Simulation summary

r2SCAN+rVV10 run on a free-standing (110) film of 3 cation layers cut from non-polar orthorhombic (Pbcn) ZrO2, indexed on a 5.0 × 5.6 × 5.2 Å cell, bare (remark: the same calculation in HSE06 missed its lab check; the Pbcn crystal isn't quite a minimum; it may have no barrier to the lower form; only metastable; the k-mesh can miss a band edge) finished: mean bulk-based ionization potential (IP) of the top and bottom surfaces = 6.66 eV